Simulation summary

| compound | case | functional | remark | segregation energy from its most stable site in bulk Cu (negative if bound) (most stable site) [eV] |
|---|---|---|---|---|
| Al at the Σ27 (115)[1-10] symmetric tilt grain boundary in fcc Cu | areal solute density 1.0 atoms/nm² | DFT-PBEsol | the same calculation in r2SCAN missed its lab check; may depend on the cell's size | -0.14 |